DFT results

Formula & Symmetry & Method & net magnetic moment μ [μ_B/atom] \\
\hline
Rh$_6$MnSc & P4/mmm & DFT (r2SCAN) & 0.0 \\
Ir$_6$MnCr$_5$ & Immm & DFT (r2SCAN) & 0.0 \\
Ni$_2$AgS$_4$ & Fd$\bar{3}$m & DFT (r2SCAN) & 0.1 \\
MgCa$_6$Sr & Amm2 & DFT (r2SCAN) & 0.1 \\
FeSrGe & P4/nmm & DFT (r2SCAN) & 0.0 \\
IrInCu$_2$O$_6$ & C2/c & r²SCAN+U & 0.0 \\
Ir$_8$Ni & I4/mmm & DFT (r2SCAN) & 0.0 \\
Sc4Ag2In5 & P2/m & DFT (r2SCAN) & 0.0 \\
AlMn$_2$ & Cmcm & DFT (r2SCAN) & 0.1 \\
Zn$_2$Y$_6$S & P2$_1$/c & DFT (r2SCAN) & 0.2 \\
ordered Rb$_{1.5}$K$_{0.5}$RhO$_3$ & C2/m & DFT (r2SCAN) & 0.0 \\
FeNi$_2$Se$_3$ & P2$_1$/m & r²SCAN+rVV10 & 0.4 \\